Formula	System	Functional	Remark	C 1s chemical shift referenced to the carbon atom bonded to 2 H, N and C in the free tetrakis(ethylmethylamido)hafnium molecule [eV]	Initial-state part of the C 1s shift (relative to C bonded to 2 H, N and C in gaseous Hf(NEtMe)4) [eV]	Final-state (screening) part of the C 1s shift (relative to C bonded to 2 H, N and C in gaseous Hf(NEtMe)4) [eV]
amorphous SiO₂ bearing 4.1 OH groups per square nanometer	C atom (in C12H33HfN4; bonded to 2 H, N and C; C-N 1.48 Å, C-C 1.52 Å) of reacted Hf(NEtMe)4 (turned into C12H33HfN4 (with H from the slab, on O)), surface concentration Γ = 0.69 nm⁻²	r²SCAN ΔSCF on r²SCAN+rVV10 geometries	not checked against measurements; one small patch, and a learned potential made the glass; the surface is metastable, as it has a lower form; other products may be lower	0.03	0.60	-0.57